Computed values

Crystal, Symmetry, Case, Method, Result
Mo2TaTiSi8, C222, -, r2SCAN, cell parameter a 8.351 Å; unit-cell parameter b 8.539 Å; length of lattice vector c 4.668 Å
(0001)-oriented SnMn3 surface, P63/mmc, 8.5 Å thick layer, PBE, workfunction 4.4 eV
Zn2SSe, R3m, "(11-20) surface, 7.8 Å film", HSE06, computed VBM–CBM gap 3.3 eV
(10-10)-oriented wurtzite boron nitride surface, -, 6.6 Å thick layer, PBE0@PBE, VBM depth below vacuum 6.9 eV